Simulation summary

HSE predicts that AgCuPd5Mo (space group #42) has a density of states within about 0.4 eV of the Fermi level of 0.511 states/eV per atom.